First-principles data

According to RPBE, the (0001) face of Ba-Pb-Bi compound BaPb3Bi in R3m has an adsorption energy of H by RPBE of 0.02 eV.
According to hybrid DFT (HSE06), Na3Sr2SbO6 in C2/m has a theoretical least direct gap of 4.03 eV and a theoretical band gap with spin-orbit coupling of 4.02 eV.
At the DFT (r2SCAN) level, the (012) face of Co-Ni compound Co3Ni5 in P2/m (remark: on (012), next to Co and Ni) shows an energy of H2S's fragments side by side in r2SCAN of -2.66 eV.
At the DFT (r2SCAN) level, Zr2Ni3As3 in Pnma shows a bulk modulus of 160 GPa.
At the DFT-LDA level, FeCuAl in P4/nmm (compare: mixture) shows a volume in LDA of 11.43 Å³ per atom, a formation energy in LDA of -0.194 eV per atom and a largest moment on an atom in LDA of 1.62 μB.
According to DFT (r2SCAN), Au2RhIn in P4mm has a net moment of 0.00 μB per atom.
At the DFT (r2SCAN) level, the hafnium tin oxide HfSnO3 in Pbam shows a bulk modulus of 105 GPa.
According to the study of a defect (r2SCAN, against HSE06's band edges), an interstitial fluorine atom in cubic perovskite strontium titanium trioxide has a defect's formation energy in mid-gap, under the growth that favours it of 2.61 eV and an interstitial's formation energy in mid-gap, from its element of -0.65 eV.